First-principles data

Calculations on a-In-Ga-Zn-O (In:Ga:Zn = 2:1:1) containing an H_i defect (mean over samples) with HISS + transition-state theory with r2SCAN prefactors (remark: a learned potential made the glass; the activation energy is too high, to judge by measurements) yield a log10 of the defect's diffusivity in cm²/s (at 100 °C, Fermi level at the conduction band minimum, with trapping at charge -1) of -19.4 and a log10 of the defect's diffusivity in cm²/s (at 200 °C, Fermi level at the conduction band minimum, with trapping at charge -1) of -15.5.
With r2SCAN+rVV10//rev-vdW-DF2, we obtain for CH3OH* → CH3O* + H* on Mo(321) precovered with 3.0 (CH3)3CN/nm² (1.67 nm² cell) (remark: the same calculation in rev-vdW-DF2 missed its lab check on clean surfaces' barriers; the layer has a lower arrangement that the search missed; the search may have missed a lower arrangement of the layer; the clean surface's cell may differ in width) an energy of the transition state less that on the clean surface, both relative to the gas of 0.15 eV.